Computed values

When NiCo6Ag in P4/mmm (at 3 GPa) is calculated with DFT (PBEsol), the magnetic moment per atom is 1.33 μ_B/atom. We ran DFT (r2SCAN) on beta-Ga2Se3 in Cc (uniaxial [010] strain of +1%) and found that its strain energy E_s is 0.319 meV per atom and its uniaxial stress (tension positive) is 0.476 GPa. We ran hybrid DFT (HSE06) on KTlI2 in R-3m (at a pressure of 8 GPa) and found that its cell length a is 4.297 Å, its unit-cell edge length c is 24.89 Å, its density is 6.226 g/cc, its ⟨d_NN⟩ is 3.220 Å, its shortest bond length from K to its first coordination sphere is 3.207 Å and its d_max from K to its first coordination shell is 3.207 Å. When Fe12Mn3Ni in Pm-3m is calculated with hybrid DFT (HSE06), the average DOS within approximately ±0.4 eV of the Fermi level is 0.405 states/eV per atom, the spin polarization near E_F is -38.65 % and the maximum atom-resolved spin moment is 3.816 Bohr magnetons. We ran DFT (LDA) on Pd3InSnBi in R3 (remark: doubtful: it includes the strain energy of another functional's geometry) and found that its enthalpy of formation is -0.31 eV/atom. We ran DFT (r2SCAN) on Ru7Rh2Ni in P3m1 ((0001) in-plane biaxial strain of -1.5%) and found that its strain perpendicular to the (0001) plane is 0.931 %. When ε1-Cu3Ge in Pmmn (+2% uniaxial strain along [100]) is calculated with PET-MAD-S 1.6 (machine-learned potential), the cell volume per atom is 12.4 Å3/atom. We ran DFT (PBEsol) on LaAlOSe2 in P4/nmm and found that its conduction-band effective mass is 1.20 mₑ.